Simulation summary

Crystal, Space group, Method, Result
Ti2GaSi, Amm2, r²SCAN, Ti 3d PDOS at EF (states/eV/Ti atom) 0.91; Ga 4s PDOS at EF (states/eV/Ga atom) 0.004; Ga 4p PDOS at EF (states/eV/Ga atom) 0.093; Si 3p PDOS at EF (states/eV/Si atom) 0.051
Y2Ga6Al, "P-3m1, no. 164", r²SCAN, Y 4d PDOS at EF (states/eV/Y atom) 0.39; Ga 4s PDOS at EF (states/eV/Ga atom) 0.064; Ga 4p PDOS at EF (states/eV/Ga atom) 0.18; Al 3p PDOS at EF (states/eV/Al atom) 0.14
Chevrel phase ErMo6S8, -, r²SCAN, Er 5d PDOS at EF (states/eV/Er atom) 0.13; Mo 4d PDOS at EF (states/eV/Mo atom) 0.63; S 3p PDOS at EF (states/eV/S atom) 0.17
HfNb2Ga4, "I4/mmm, no. 139", r²SCAN, Hf 5d PDOS at EF (states/eV/Hf atom) 0.40; Nb 4d PDOS at EF (states/eV/Nb atom) 0.42; Ga 4s PDOS at EF (states/eV/Ga atom) 0.014; Ga 4p PDOS at EF (states/eV/Ga atom) 0.059
Sc6Ag2Al, "Immm, no. 71", r²SCAN, Sc 3d PDOS at EF (states/eV/Sc atom) 0.95; Ag 4d PDOS at EF (states/eV/Ag atom) 0.061; Al 3p PDOS at EF (states/eV/Al atom) 0.24
Cu2Ag3Au4, C2/m, r²SCAN, Cu 3d PDOS at EF (states/eV/Cu atom) 0.097; Ag 4d PDOS at EF (states/eV/Ag atom) 0.049; Au 5d PDOS at EF (states/eV/Au atom) 0.069
Y2Pd2Pb, "P4/mbm, no. 127", r²SCAN, Y 4d PDOS at EF (states/eV/Y atom) 0.70; Pd 4d PDOS at EF (states/eV/Pd atom) 0.12; Pb 6s PDOS at EF (states/eV/Pb atom) 0.028; Pb 6p PDOS at EF (states/eV/Pb atom) 0.39
Fe2RhAu, "I4/mmm, no. 139", r²SCAN, Fe 3d PDOS at EF (states/eV/Fe atom) 0.75; Rh 4d PDOS at EF (states/eV/Rh atom) 0.32; Au 5d PDOS at EF (states/eV/Au atom) 0.067
Zr4CuGa, "P4/mcc, no. 124", r²SCAN, Zr 4d PDOS at EF (states/eV/Zr atom) 1.14; Cu 3d PDOS at EF (states/eV/Cu atom) 0.14; Ga 4s PDOS at EF (states/eV/Ga atom) 0.036; Ga 4p PDOS at EF (states/eV/Ga atom) 0.34
Ti2PtC, "R-3m, no. 166", r²SCAN, Ti 3d PDOS at EF (states/eV/Ti atom) 0.79; Pt 5d PDOS at EF (states/eV/Pt atom) 0.30; C 2p PDOS at EF (states/eV/C atom) 0.069
Ba8PdPt4, "Cm, no. 8", r²SCAN, Ba 5d PDOS at EF (states/eV/Ba atom) 0.54; Pd 4d PDOS at EF (states/eV/Pd atom) 0.059; Pt 5d PDOS at EF (states/eV/Pt atom) 0.068
BiCrBO5, "C2/c, no. 15", r2SCAN+U, Bi 6s PDOS at EF (states/eV/Bi atom) 0.087; Bi 6p PDOS at EF (states/eV/Bi atom) 0.015; Cr 3d PDOS at EF (states/eV/Cr atom) 0.47; B 2p PDOS at EF (states/eV/B atom) 0.006; O 2p PDOS at EF (states/eV/O atom) 0.14
La6TeSe3S2, "C2/m, no. 12", r2SCAN+rVV10, La 5d PDOS at EF (states/eV/La atom) 0.82; La 4f PDOS at EF (states/eV/La atom) 0.20; Te 5s PDOS at EF (states/eV/Te atom) 0.002; Te 5p PDOS at EF (states/eV/Te atom) 0.068; Se 4p PDOS at EF (states/eV/Se atom) 0.067; S 3p PDOS at EF (states/eV/S atom) 0.061
Sr3CuAu, "C2/m, no. 12", r²SCAN, Sr 4d PDOS at EF (states/eV/Sr atom) 0.74; Cu 3d PDOS at EF (states/eV/Cu atom) 0.047; Au 5d PDOS at EF (states/eV/Au atom) 0.033
AgIn2GaSn, "P4/nmm, no. 129", r²SCAN, Sn 5p PDOS at EF (states/eV/Sn atom) 0.38
CaIrIn2, "Pnma, no. 62", r²SCAN, Ca 3d PDOS at EF (states/eV/Ca atom) 0.18; Ir 5d PDOS at EF (states/eV/Ir atom) 0.29; In 5s PDOS at EF (states/eV/In atom) 0.025; In 5p PDOS at EF (states/eV/In atom) 0.27